BaLaAl₂Ge [Cmcm, No. 63] by DFT-r2SCAN → C11 89.5 GPa, C12 14.3 GPa, C13 30.2 GPa, C22 52.1 GPa, C23 20.4 GPa, C33 85.4 GPa
Ca₆Cr₂N₆H [R3̄, No. 148] by DFT-r2SCAN → electric field gradient (EFG) Vzz at calcium nuclei 4.37 ×10²¹ V/m², EFG asymmetry (Ca) 0.44, Ca quadrupolar coupling constant CQ (absolute value) 4.31 MHz, highest Ca NQR frequency 0.905 MHz, electric field gradient (EFG) Vzz at chromium nuclei 2.85 ×10²¹ V/m², EFG asymmetry (Cr) 0.08